DFT results

According to Stillinger-Weber (force field), monoclinic Cd₅HgS₃Te₂Se (space group No. 6) has a Voigt–Reuss–Hill shear modulus of 27.52 GPa, a Hill-averaged Young's modulus of 70.38 GPa, a maximum zone-centre vibrational frequency of the computational cell of 357.3 1/cm, a mixing energy relative to Cd₅HgS₃Te₃ and Cd₅HgS₃Se₃ in the Pm structure of 3.344 meV atom⁻¹, a Voigt-Reuss-Hill Poisson ratio ν_VRH of 0.279 and a longitudinal sound velocity vl (polycrystalline) of 3.910 km s⁻¹. At the DFT-PBEsol level, the orthorhombic BaFe₂OS₂(100) surface (space group No. 59) (3.8 Å thick) shows a maximum atom-resolved spin moment of 2.307 Bohr magnetons. According to DFT (r2SCAN), a neutral carbon vacancy defect (site 1 of 2) in triclinic ordered Ge₀.₅Si₄.₅C (space group No. 1) (calculated in a cell of 24 atoms) has a density of states within about 0.4 eV of the Fermi energy of 0.124 states/eV per atom. At the DFT-PBE level, the orthorhombic Co-Pt-Ni compound CoPtNi(100) surface (space group No. 44) (6.6 Å thick) shows a surface energy per unit area of 2.09 J m-2. At the rSCAN level, a (010) film of ZrSi (about 8 Å thick, with Sn for the outermost Si) shows a computed band gap Eg of 0.00 eV. At the DFT-PBEsol level, monoclinic TiSi₂O₆ (space group No. 5) shows a static εr of 5.6. At the optB88-vdW level, hexagonal niobium tungsten selenide (NbWSe₄) (space group No. 187) shows a density of states within about 0.4 eV of the Fermi energy of 0.417 states/eV per atom. According to DFT-PBEsol, gallium substituting for aluminum in rocksalt AlN (substituted fraction x = 1/16) has a lattice parameter a of 4.057 Å, an avg. dopant–NN distance (6 neighbors) of 2.062 Å and a relative change in volume per atom of 0.918 %.